Simulation summary

| Crystal | Space group | System | Theory | Remark | Result |
|---|---|---|---|---|---|
| Co4Nb5Ge | C2/m | - | DFT (r2SCAN) | the magnetic order is undecided | maximum atomic magnetic moment μ_max 1.86 μ_B; J_s 0.32 T; abs(P(E_F)) 7 %; energy of the lowest non-ferromagnetic order relative to the ferromagnetic state -14 meV per magnetic atom |
| Ir4Co5Mg3K3O24 | P312 | - | r2SCAN+rVV10 | the magnetic order is undecided | maximum atomic magnetic moment μ_max 1.03 μ_B; J_s 0.25 T; energy of the lowest non-ferromagnetic order relative to the ferromagnetic state 0.0 meV per magnetic atom |
| ScGaSiO5 | C2/m | - | DFT (r2SCAN) | - | formation energy per atom -3.0 eV per atom |
| Ni4VO7B | P2/m | - | hybrid DFT (HSE06) | - | net spin moment 0.0 Bohr magnetons per atom |
| SrNd2ZnO5 | P4/ncc | no spin | DFT (r2SCAN) | - | atomic volume 14 A^3/atom |
| InSc2Ba3NaAs2O5 (116) surface | I-4m2 | - | DFT (r2SCAN) | - | E_vac − E_VBM 3.0 eV |
| NiVO5As | Pnma | - | r2SCAN+U | - | spin polarisation of the current along its most favourable direction 0.00 %; maximum altermagnetic spin splitting 0.00 eV; average altermagnetic spin splitting 0.000 eV; altermagnetic (AM) stabilisation energy ΔE = min(E_non-AM) − min(E_AM) -1.2 meV per magnetic atom |
| Fe2Ni4H | Cmmm | - | DFT (r2SCAN) | - | bulk elastic modulus 203 GPa |
| LuLa3O6 | Ia-3 | - | DFT (r2SCAN) | - | calculated E_g^dir 3.25 eV |
| Sn3Ge5 | P-3 | - | DFT (r2SCAN) | - | net spin moment 0.0 Bohr magnetons per atom |
| Y2Sb6Si2B9N9Te6 | P3 | - | r2SCAN+D4 | - | atomic volume 22 A^3/atom |
| Co3VTi2H5 | P4/nmm | - | DFT (r2SCAN) | the magnetic order is undecided | maximum atomic magnetic moment μ_max 2.01 μ_B; J_s 0.71 T; abs(P(E_F)) 15 %; energy of the lowest non-ferromagnetic order relative to the ferromagnetic state 0.0 meV per magnetic atom |
| Al4Ge3 | C2221 | - | DFT (r2SCAN) | - | atomic volume 22 A^3/atom |
| IrMnB | P-62m | - | DFT (r2SCAN) | - | shear modulus of elasticity 111 GPa; Young's modulus (Y) 287 GPa |
| IrOF4 | I4/m | - | DFT (r2SCAN) | - | calculated density 5.89 g cm⁻³; cohesive energy E_c 3.65 eV per atom |
| TaTiAlO6 | P21212 | - | DFT (r2SCAN) | - | calculated energy band gap 3.0 eV |